1. SnPbSSe in P2/m: DFT-PBEsol frequency of the lowest Γ-point optical mode (negative values denote imaginary frequencies) -49.84 cm^-1